r2SCAN predicts that MoNb6 [C2/m, #12] has a spectral extent of optical hyperbolicity of 0.00 eV and a mean imaginary part of the interband dielectric function from 800 to 2500 nm of 30.
r2SCAN+U gives InCoF5 [C2/c, #15] a K/G of 2.77, a longitudinal acoustic velocity of 5.60 km/s, a transverse acoustic velocity of 2.76 km/s, a Debye sound velocity vD of 3.10 km/s, a θ_Debye of 387 K and a minimum lattice thermal conductivity of 1.1 W/mK.
r2SCAN+rVV10 shifted to the HSE06 gap predicts that Rb2Ge3P3 [C2/m, #12] has a calculated optical absorption onset relative to Eg of 0.33 eV, a direct-transition absorption onset at α = 10 × 10⁴ cm⁻¹ of 2.88 eV, a direct optical absorption coefficient α at λ = 589 nm of 0.16 per μm and a theoretical maximum power conversion efficiency of a 0.5 μm thick solar cell from direct absorption of 14.5 %.
r2SCAN predicts that ScRh6Ir [P4/mmm] has an intraband plasma frequency of 5.33 eV, an rms electron group velocity at EF of 4.01 ×10⁵ m/s, a ρ0 × λ of 7.70 ×10⁻¹⁶ Ω m², an ωp,min of 5.24 eV, a largest principal value of ωp of 5.37 eV and a figure of merit ρλ along the optimal transport axis of 7.17 ×10⁻¹⁶ Ω m².
r2SCAN+U predicts that β-CuNa2P2O7 has a number of electrons in occupied 3d states per Cu atom of 9.2, a Cu 3d-band center vs. VBM (occupied states) of -3.21 eV, a number of electrons in occupied 3p states per P atom of 1.1, a P 3p-band center vs. VBM (occupied states) of -5.19 eV, a number of electrons in occupied 2p states per O atom of 5.1 and an O 2p-band center vs. VBM (occupied states) of -2.86 eV.
HSE06 gives LuScS2Cl2 [Pmm2] a calculated band-gap energy of 3.20 eV.
r2SCAN+U+rVV10 predicts that TcCu2TlCl8 [P-1, #2] has an enthalpy of formation of -0.90 eV atom⁻¹.
r2SCAN predicts that Ga2Ni4LaCa2 [C2/m, #12] has an elastic stiffness constant C46 of 10.7 GPa.